At the DFT (r2SCAN) level, ZrTi3C2Se2 [P3m1] shows a shear elastic modulus of 122 GPa, an E of 294 GPa, a negative ratio of transverse to axial strain of 0.21, a mass density of 6.09 g cm⁻³, a modulus of hydrostatic compression of 167 GPa and a Ranganathan–Ostoja-Starzewski anisotropy index of 0.06.

According to DFT (r2SCAN), tetragonal IrCr₈ [I4/mmm, no. 139] has a largest sphere-integrated spin magnetisation of 2.57 Bohr magnetons and an energy change from the most favourable altermagnetic order to the most favourable competing order of -370 meV per magnetic atom.

According to DFT (r2SCAN), LuAsSe [Pnma] has a first-neighbor distance r(As–As) of 2.56 Å and a nearest-neighbour Lu–Se distance of 2.84 Å.

At the DFT (r2SCAN) level, MgPd9Cu2 [P4/mmm] shows a Pd 4d projected DOS at the Fermi level (states/eV per Pd atom) of 1.14 and a Cu 3d projected DOS at the Fermi level (states/eV per Cu atom) of 0.16.

According to r2SCAN+rVV10, monoclinic C₂H₁₀Co₂F₄N₂O₆P₂ [C2/c, no. 15] has a 2p orbital population per C atom (occupied states) of 2.8, a DOS-weighted average of E − E_VBM over occupied C 2p states of -6.78 eV, a 3p orbital population per P atom (occupied states) of 1.0, a DOS-weighted average of E − E_VBM over occupied P 3p states of -7.19 eV, a 2p orbital population per O atom (occupied states) of 5.1 and a DOS-weighted average of E − E_VBM over occupied O 2p states of -4.86 eV.

At the r2SCAN+rVV10 shifted to the HSE06 gap level, monoclinic C₄H₂N₅NaO [P2₁/c, no. 14] shows a RI at 589 nm (almost normal to the bc plane) of 1.49, an index of refraction along b at a wavelength of 589 nm of 1.80 and a principal refractive index at 589 nm (axis inclined 10° to c) of 1.86.

At the hybrid DFT (HSE06) level, Rb3CeAc3O8 [R-3m] shows a calculated bandgap energy of 4.18 eV.

According to DFT (r2SCAN), orthorhombic HfAg₂CaF₈ [Pmmm, no. 47] has a shear elastic modulus of 28.1 GPa, an E of 75.3 GPa, a negative ratio of transverse to axial strain of 0.34, a mass density of 5.87 g cm⁻³, a modulus of hydrostatic compression of 78.0 GPa and a Ranganathan–Ostoja-Starzewski anisotropy index of 0.81.

At the DFT (r2SCAN) level, orthorhombic AuSc₄GeO [Cmcm, no. 63] shows a Fermi-level DOS including spin-orbit effects of 0.49 per eV per atom.

At the r2SCAN+rVV10 level, monoclinic La₆Sb₅As [C2/m, no. 12] shows a La 5d projected DOS at the Fermi level (states/eV per La atom) of 0.058, a La 4f projected DOS at the Fermi level (states/eV per La atom) of 0.016, a Sb 5s projected DOS at the Fermi level (states/eV per Sb atom) of 0.00, a Sb 5p projected DOS at the Fermi level (states/eV per Sb atom) of 0.062, an As 4s projected DOS at the Fermi level (states/eV per As atom) of 0.00 and an As 4p projected DOS at the Fermi level (states/eV per As atom) of 0.036.

At the r2SCAN+rVV10 level, monoclinic AgC₁₂N₂H₈Cl [C2, no. 5] shows a Vzz at the Ag nucleus of 15.4 ×10²¹ V/m², an electric field gradient asymmetry η at the silver nucleus of 0.03, a Vzz at the N nucleus of -8.27 ×10²¹ V/m², an electric field gradient asymmetry η at the nitrogen nucleus of 0.22, a magnitude of the N quadrupole coupling constant of 4.09 MHz and a highest N NQR frequency of 3.29 MHz.

According to r2SCAN+U, rhombohedral MoV₃O₆ [R3, no. 146] has a nearest-neighbour V–O distance of 1.98 Å and a nearest-neighbour Mo–O distance of 2.10 Å.

In the lab, CdS (wurtzite, P63mc) shows a bulk modulus of 62.6 GPa. According to r2SCAN+rVV10, hexagonal cadmium sulfide [P6₃mc, no. 186] has a bulk elastic modulus of 63 GPa.

At the DFT (r2SCAN) level, triclinic Ni₃Fe₄ [P1̄, no. 2] shows a Drude plasma frequency of 5.88 eV, a square root of the mean-square Fermi velocity of 4.63 ×10⁵ m/s, a ρλ of 9.70 ×10⁻¹⁶ Ω m², a lowest plasma frequency ωp of 5.71 eV, a ħω_p (max) of 6.02 eV and a ρλ along the most favorable axis of 8.99 ×10⁻¹⁶ Ω m².

At the r2SCAN+rVV10 level, monoclinic NpSr₂Rb₃S₆ [C2/m, no. 12] shows an average Bader charge of Rb of 0.80 e, an average Bader charge of Sr of 1.52 e, an average Bader charge of Np of 2.08 e and an average Bader charge of S of -1.26 e.

As measured, PbBeF4 (phase not stated) has a refractive index of 1.62 (at 589 nm, greatest principal value) and a refractive index of 1.612 (at 589 nm, least principal value). According to r2SCAN shifted to the HSE06 gap with spin–orbit coupling, orthorhombic lead fluoroberyllate [Pnma, no. 62] has a refractive index na at 589 nm of 1.65, an index of refraction along b at a wavelength of 589 nm of 1.67 and a nc(589 nm) of 1.65.

According to DFT (r2SCAN), tetragonal PtNi₃Ca₂P₄ [P4̄m2, no. 115] has a ρλ figure of merit along the worst transport axis of 25.0 ×10⁻¹⁶ Ω m².

According to r2SCAN+rVV10, C24H26N6O4 [P-1] has a convex hull distance ΔE_hull of 181 meV atom⁻¹, a cohesive energy of 4.95 eV/atom and a mass density of 1.49 g cm⁻³.

According to DFT (r2SCAN), SrHCl3 [P21/c] has a bulk elastic modulus of 28 GPa.

According to DFT (r2SCAN), hexagonal Ga₅CoY₃ [P6̄2m, no. 189] has an Y 4d projected DOS at the Fermi level (states/eV per Y atom) of 0.36, a Co 3d projected DOS at the Fermi level (states/eV per Co atom) of 0.65, a Ga 4s projected DOS at the Fermi level (states/eV per Ga atom) of 0.018 and a Ga 4p projected DOS at the Fermi level (states/eV per Ga atom) of 0.20.

According to r2SCAN shifted to the HSE06 gap with spin–orbit coupling, orthorhombic C₄H₁₀I₃NOPb [P2₁2₁2₁, no. 19] has an optical absorption edge at 1 μm⁻¹ (direct transitions only) of 3.19 eV, a calculated offset of the absorption onset above the band gap of 0.14 eV, an optical absorption edge at 10 μm⁻¹ (direct transitions only) of 3.20 eV, an absorption coefficient at 589 nm from direct transitions of 0.00 per μm and a theoretical maximum power conversion efficiency of a 0.5 μm thick solar cell from direct absorption of 2.7 %.

In experiments on SnCu3S4 (tetragonal, I-42m), the optical gap is 1.47 eV (film, 298 K, Tauc plot). At the DFT (r2SCAN) level, kuramite SnCu₃S₄ shows a calculated bandgap energy of 0.00 eV.

At the hybrid DFT (HSE06) level, orthorhombic Na₅NiO₅C [Pmm2, no. 25] shows a calculated smallest valence-to-conduction band separation at the same k-point of 2.89 eV.

According to r2SCAN+rVV10 shifted to the HSE06 gap, monoclinic C₂H₄CdIN₅ [P2₁/c, no. 14] has an index of refraction along b at a wavelength of 589 nm of 1.77, a refractive index n at 30° from [100] (λ = 589 nm) of 1.81 and a principal refractive index at 589 nm (axis inclined 49° to c) of 1.89.

According to hybrid DFT (HSE06), orthorhombic Rb₆H₄S [Cmcm, no. 63] has a calculated bandgap energy of 3.41 eV.

At the hybrid DFT (HSE06) level, AgMoCl4 [C2/c] shows a max. abs. magnetic moment per Mo atom (within atomic spheres) of 2.10 Bohr magnetons.

According to r2SCAN with spin–orbit coupling, tetragonal PdMn₄Zr₅ [P4/mmm, no. 123] has a palladium orbital moment m_orb for S ∥ c of 0.004 Bohr magnetons and a Pd orbital moment for magnetization along the a axis of 0.008 Bohr magnetons.

At the DFT (r2SCAN) level, Ni2Pd4P3 [Amm2] shows an average Bader charge of Ni of 0.25 e, an average Bader charge of Pd of 0.03 e and an average Bader charge of P of -0.20 e.

At the DFT (r2SCAN) level, Li4PdSbO6 [C2] shows a magnitude of the spin contribution to the palladium magnetic moment in the presence of SOC of 0.55 Bohr magnetons.

At the DFT (r2SCAN) level, orthorhombic Co₄TaSc₃ [Pmmm, no. 47] shows a Drude plasma frequency of 3.61 eV, a square root of the mean-square Fermi velocity of 4.86 ×10⁵ m/s, a ρλ of 19.2 ×10⁻¹⁶ Ω m², a lowest plasma frequency ωp of 2.78 eV, a ħω_p (max) of 4.24 eV and a ρλ along the most favorable axis of 15.0 ×10⁻¹⁶ Ω m².

At the DFT (r2SCAN) level, hexagonal AlNb₃C₂ [P6₃/mmc, no. 194] shows a mean interband ε″ (800–2500 nm) of 31.

At the DFT (r2SCAN) level, chalcopyrite GaInP₂ shows a me* (DOS) of 0.11 m_e, an effective density of states at the conduction band edge at 300 K of 8.7e+17 cm⁻³, an energy of the next conduction band above the lowest one of 0.26 eV, a hole effective mass mh* of 0.45 m_e, a hole DOS effective mass of 1.1 m_e and a NV (300 K) of 3e+19 cm⁻³.